formula & system & theory & remark & result \\
\hline
SiGe:N (F-43m, [N] = 1.5×10²¹ cm⁻³, 6.25% of the Ge sublattice) & alloy with chemical order, periodic uncharged dopants, r2SCAN-optimized lattice of the undoped material, site-symmetry group 3m, spin-orbit effects ignored & HSE06 on r2SCAN geometries & not checked against measurements; another form is close in energy, and other methods may prefer it & E$_c$(L) − E$_{CBM}$ in the undoped host 0.426 eV \\
amorphous In-Ga-Zn oxide (In:Ga:Zn = 5:1:6) & O atom (neighbours Zn at 1.92 Å (which has 4 O), Zn at 1.99 Å (4 O), Zn at 2.13 Å (5 O), In at 2.18 Å (6 O)), defect-free, quenched sample 2 & HSE06 ΔSCF on r2SCAN geometries & not checked against measurements; a learned potential made the glass & O 1s BE shift vs. mean O BE of the defect-free film 0.08 eV \\